Computed values

GeSbTe2Cl in R3m, No. 160; HSE06; calculated smallest direct gap: 1.27 eV